DFT results

According to ωB97M-V/SMD//B3LYP-D4, intermediate 1 in the scission of the Hf-O bond of HfO2 (cluster model Hf(OH)3-OHf(OH)3) by H3PO4 in an aqueous medium (no further explicit waters, etchant at 1 mol/L, a path on which the metal first binds the new group; at this point: with the bond whole and a new group other than water on the metal) has a Wiberg bond order between the central Hf and the leaving O of 0.87, a q_IAO(central Hf) of 1.84 e and a leaving O atom charge (IAO) of -0.84 e.
At the HSE06 hybrid DFT level, the point defect Sn_Y in cubic yttria (Ia-3) (on the Y site with 6 O neighbours at a mean 2.28 Å, net spin 1 μB at charge -2 and 0 μB at charge -3) (remark: one charge is never the lowest (negative U); such energies were too low in their lab check) shows a vertical photoionization energy for electron emission from charge state -3 of 1.25 eV.
At the r2SCAN meta-GGA level, the tetragonal (P42/nmc) phase of ZrO2 doped with La on 6.25% of cation sites, with 1.56% of the O sites vacant for charge compensation (clamped to the polar phase's (001) plane at -3% biaxial strain, in its own lowest orientation, one quasi-random Zr30La2O63 cell) (remark: the same calculation in r2SCAN+rVV10 missed its lab check) shows a total energy difference with respect to the Pca2_1 ferroelectric film of -22.0 meV per formula unit.
According to r²SCAN ΔSCF on r²SCAN+rVV10 geometries, an F atom (bonded to Mo; F-Mo 1.81 Å; one of 2 alike) of intact adsorbed MoF6 on bare m-HfO2(001) surface (coverage 0.95 per nm²) (remark: its lab check passed, but had no case like this; the surface is metastable, as it has a lower form; partly dissociated, with a bond stretched by over 18%; at best metastable, as a reacted form is lower; a bond of the surface opens; less sure, as electrons probably drifted into a level that the hole pulls down) has an EB(F 1s) (adsorbate-free surface E_vac = 0, calibrated to one experimental line) of 691.28 eV.